Computed values

BaAu4As3 (P4/mmm) was studied in r2SCAN, where its ΔHf equals -0.28 eV/atom. La3NiCu3 (Imm2) was studied in r2SCAN, where its ΔHf equals -0.19 eV/atom. Within r2SCAN, ZnC4O4·2H2O (C2/c) is found to have a ΔHf of -0.86 eV/atom. Within r2SCAN+U, K2CuCdF6 (Cmmm) is found to have a ΔHf of -2.54 eV/atom. Yb4Rh7Ge6 (Im-3m) was studied in r2SCAN, where its ΔHf equals -0.88 eV/atom. C14H14Cl2FeN3O3 (P-1) was studied in r2SCAN+rVV10, where its ΔHf equals -0.29 eV/atom. Within r2SCAN, YRuPdGe2 (I-4m2) is found to have a ΔHf of -0.75 eV/atom. Pd6Zn2B (Fm-3m) was studied in r2SCAN, where its ΔHf equals -0.41 eV/atom. La5Ni2Sn (I4/mcm) was studied in r2SCAN, where its ΔHf equals -0.41 eV/atom. La3Rh2Al4 (C2/m) was studied in r2SCAN, where its ΔHf equals -0.69 eV/atom. Within r2SCAN+U, Cu2FeOCl2 (Cmc2_1) is found to have a ΔHf of -0.80 eV/atom. CaIn2As2O7 (R32) was studied in r2SCAN, where its ΔHf equals -1.75 eV/atom. Fr4AuBr3 (Cmmm) was studied in r2SCAN+rVV10, where its ΔHf equals -1.49 eV/atom. Within r2SCAN+rVV10, Cs2MnVSe4 (Fddd) is found to have a ΔHf of -1.21 eV/atom. Ti3Ni2Rh2 (C2/m) was studied in r2SCAN, where its ΔHf equals -0.58 eV/atom. InVSe2 (Cm) was studied in r2SCAN+rVV10, where its ΔHf equals -0.73 eV/atom.